Simulation summary

The (101̄7) surface of hexagonal Sc₂Ti₃B₂C₄ (P6₃/mmc) was studied in DFT-r2SCAN, where its specific surface energy equals 2.81 J m⁻².